r2SCAN molecular dynamics predicts that one impact of a neutral 25 eV Ar atom on bare Al(100) (incident along the normal, on a line that passes 1.06 Å from Al at the top and 1.96 Å from Al at the top, slab at 0 K, depths below the host's highest atom, negative above it) (remark: one trajectory, not a mean) has a total kinetic energy of the slab atoms after 36 fs of 9.56 eV, a total kinetic energy of the slab atoms after 49.9 fs of 9.79 eV, a total kinetic energy of the slab atoms after 131.7 fs of 5.64 eV, a total kinetic energy of the slab atoms after 201.9 fs of 4.24 eV, a total kinetic energy of the slab atoms after 229.1 fs of 4.37 eV and a total kinetic energy of the slab atoms after 283.7 fs of 3.80 eV.
r2SCAN molecular dynamics gives one impact of a neutral 35 eV Ar atom on clean Cu(111) surface (incidence: normal, aim offset: 0.1 Å from the highest Cu, impact parameters: 0.10 Å (Cu, top) and 1.36 Å (Cu, 2.1 Å below top), slab: 0 K, depth origin: highest host atom (negative = above)) (remark: one trajectory, not a mean) a total kinetic energy of the slab atoms after 517.2 fs of 4.63 eV.
r2SCAN molecular dynamics predicts that one impact of a neutral 50 eV Ar atom on clean Si0.5Ge0.5(100) with the p(2×2) buckled-dimer reconstruction (incident along the normal, aimed at a point 0.1 Å from the highest atom, which is Ge, on a line that passes 0.09 Å from Ge at the top and 1.84 Å from Ge 1.7 Å below the top, slab at 0 K, depths below the host's highest atom, negative above it) (remark: one trajectory, not a mean) has a total kinetic energy of the slab atoms after 33.7 fs of 43.34 eV, a total kinetic energy of the slab atoms after 47.3 fs of 39.33 eV, a total kinetic energy of the slab atoms after 89 fs of 33.43 eV and a total kinetic energy of the slab atoms after 466.4 fs of 3.49 eV.
r2SCAN molecular dynamics predicts that one impact of a neutral 15 eV Ar atom on reconstructed β-Si3N4(0001) surface, free of adsorbates (projectile launched perpendicular to the surface, aimed to miss nitrogen 0.8 Å deep by 1.78 Å and silicon 1.9 Å deep by 0.46 Å, 0 K substrate, depths taken from the highest host atom, negative above it) (remark: one trajectory, not a mean) has a total kinetic energy of the slab atoms after 1.3 fs of 0.00 eV, a total kinetic energy of the slab atoms after 8.9 fs of 0.00 eV, a total kinetic energy of the slab atoms after 16.7 fs of 0.04 eV, a total kinetic energy of the slab atoms after 24.9 fs of 0.42 eV, a total kinetic energy of the slab atoms after 35.3 fs of 2.47 eV and a total kinetic energy of the slab atoms after 37.8 fs of 3.37 eV.
r2SCAN molecular dynamics gives one impact of a neutral 25 eV Ar atom on hydroxylated monoclinic HfO2(-111), with 2.3 terminal OH, 2.3 bridging OH and 2.3 H2O per nm² (incident along the normal, aimed at a point 0.1 Å from the highest Hf atom, on a line that passes 1.78 Å from O 1.0 Å below the top and 0.10 Å from Hf 2.1 Å below the top, slab at 0 K, depths below the host's highest atom, negative above it) (remark: the total energy wasn't well conserved; one trajectory, not a mean) a total kinetic energy of the slab atoms after 39.8 fs of 11.66 eV, a total kinetic energy of the slab atoms after 48.8 fs of 11.05 eV, a total kinetic energy of the slab atoms after 57.8 fs of 10.01 eV, a total kinetic energy of the slab atoms after 66.8 fs of 9.10 eV, a total kinetic energy of the slab atoms after 107.3 fs of 4.58 eV and a total kinetic energy of the slab atoms after 512.3 fs of 4.84 eV.
r2SCAN molecular dynamics gives one impact of a neutral 25 eV Kr atom on (100)-oriented Si slab with a 2×1 reconstruction and every dimer atom singly terminated by Cl (perpendicular incidence, target point 0.1 Å from the highest Si, line 0.75 Å from Cl lying 1.9 Å above the top and 0.10 Å from Si lying at the top, substrate at 0 K, depth zero at the host's highest atom and negative above it) (remark: one trajectory, not a mean) a total kinetic energy of the slab atoms after 56.4 fs of 15.57 eV, a total kinetic energy of the slab atoms after 73.4 fs of 13.62 eV, a total kinetic energy of the slab atoms after 122.7 fs of 8.35 eV, a total kinetic energy of the slab atoms after 248.4 fs of 5.68 eV, a total kinetic energy of the slab atoms after 371.4 fs of 5.64 eV and a total kinetic energy of the slab atoms after 449.4 fs of 3.98 eV.
r2SCAN molecular dynamics gives one impact of a neutral 50 eV Ar atom on Mo(110), with half a layer of O in threefold hollows (2×1) (incident at 75° from the normal, on a line that passes 1.74 Å from O 1.1 Å above the top and 1.92 Å from O 1.1 Å above the top, slab at 0 K, depths below the host's highest atom, negative above it) (remark: one trajectory, not a mean) a total kinetic energy of the slab atoms after 26 fs of 0.01 eV, a total kinetic energy of the slab atoms after 30.2 fs of 0.01 eV, a total kinetic energy of the slab atoms after 55.9 fs of 0.75 eV, a total kinetic energy of the slab atoms after 75.1 fs of 3.92 eV, a total kinetic energy of the slab atoms after 97 fs of 5.38 eV and a total kinetic energy of the slab atoms after 125.5 fs of 4.89 eV.
r2SCAN molecular dynamics predicts that one impact of a neutral 25 eV Ar atom on initially bare W(110), after adding 7.1 Cl per nm² (incident along the normal, aimed at a point 0.1 Å from the highest atom, which is Cl, on a line that passes 0.08 Å from Cl 1.9 Å above the top and 1.30 Å from W 0.1 Å below the top, slab at 0 K, depths below the host's highest atom, negative above it) (remark: one trajectory, not a mean) has a total kinetic energy of the slab atoms after 1.2 fs of 0.00 eV, a total kinetic energy of the slab atoms after 7.1 fs of 0.00 eV, a total kinetic energy of the slab atoms after 13.1 fs of 0.02 eV, a total kinetic energy of the slab atoms after 19.4 fs of 0.81 eV, a total kinetic energy of the slab atoms after 24.2 fs of 5.10 eV and a total kinetic energy of the slab atoms after 36 fs of 10.92 eV.
r2SCAN molecular dynamics predicts that one impact of a neutral 50 eV Ar atom on pristine (100) facet of MgO (normally incident, impact parameters 1.09 Å (O, at the top) and 1.11 Å (Mg, at the top), 0 K, depth zero at the highest host atom, positive inward, negative outward) (remark: the total energy wasn't well conserved; one trajectory, not a mean) has a total kinetic energy of the slab atoms after 274.3 fs of 12.55 eV and a total kinetic energy of the slab atoms after 358.3 fs of 12.98 eV.
r2SCAN molecular dynamics predicts that one impact of a neutral 50 eV Ar atom on low-quartz SiO2(0001) with 9.7 geminal silanols per square nanometre, in which 6.3 OH per square nanometre have been exchanged for Cl (normal incidence, aimed 0.1 Å from the highest Si atom, on a line passing 1.97 Å from Cl 2.7 Å above the top and 1.32 Å from H 1.7 Å above the top, slab at 0 K, depth measured below the host's highest atom, negative above it) (remark: the total energy wasn't well conserved; one trajectory, not a mean) has a total kinetic energy of the slab atoms after 493.9 fs of 8.48 eV and a total kinetic energy of the slab atoms after 534.7 fs of 7.65 eV.
r2SCAN molecular dynamics gives one impact of a neutral 50 eV Ar atom on pristine (100) facet of TiN (incidence angle 0°, b = 0.63 Å from the topmost N and b = 1.49 Å from Ti 0.2 Å below the top, T_slab = 0 K, depth below the uppermost host atom, negative above) (remark: one trajectory, not a mean) a total kinetic energy of the slab atoms after 0.8 fs of 0.00 eV, a total kinetic energy of the slab atoms after 5 fs of 0.00 eV, a total kinetic energy of the slab atoms after 9.2 fs of 0.00 eV, a total kinetic energy of the slab atoms after 13.4 fs of 0.11 eV, a total kinetic energy of the slab atoms after 17.9 fs of 1.81 eV and a total kinetic energy of the slab atoms after 23.3 fs of 8.03 eV.